InP, (V_In + N_P) complex | r2SCAN meta-GGA (remark: N_P–v_In can rearrange into a lower defect; v_In can rearrange into a lower defect) | pair binding energy (positive = bound) for N_P^0 + V_In^-2 ⇌ (N_P-V_In)^-2 0.13 eV | pair binding energy (positive = bound) for N_P^0 + V_In^-3 ⇌ (N_P-V_In)^-3 0.17 eV
monoclinic HfO2 [P21/c], N on O's site next to interstitial Cu | HSE06 hybrid DFT (remark: another spin is within 0.1 eV) | net spin moment at charge +4 0 Bohr magnetons
Co6Ge6Hf(10-10) [P6/mmm, hexagonal], outermost layer 2 Ge, subsurface 4 Co | r2SCAN meta-GGA | work function φ 4.71 eV
Er2HfS5 [Pnma, orthorhombic], Nb_Hf | r2SCAN with HSE06 band edges (remark: 4f levels left out) | charge-state transition level (+1/0) referenced to the VBM 1.29 eV | charge-state transition level (+1/0) under the CBM 0.79 eV